Calculated properties

Sc2Mg (Cmcm) by r²SCAN -> volume 23.9 Å3/atom